With PBEsol line-up and work functions (HSE06 valence edge cancels), we obtain for Au/BeTe(1 ML)/GaP(110) a pinning factor S of 0.29.
Calculations on Al on 1-plane Si on GaP(110) with PBEsol line-up and work functions (HSE06 valence edge cancels) yield a pinning factor S of 0.097.
Calculations on silver on (110)-oriented germanium capped with 3 atomic layers of BeTe with PBEsol line-up and work functions (HSE06 valence edge cancels) yield a pinning factor S of 0.20.
With PBEsol line-up and work functions (HSE06 valence edge cancels), we obtain for Au on 3-plane ZnS on GaP(110) a pinning factor S of 0.30.
Calculations on Au on 1-plane AlP on GaP(110) with PBEsol line-up and work functions (HSE06 valence edge cancels) yield a pinning factor S of 0.14.
Calculations on Ti/BeTe(2 ML)/GaAs(110) with PBEsol line-up and work functions (HSE06 valence edge cancels) yield a pinning factor S of 0.33.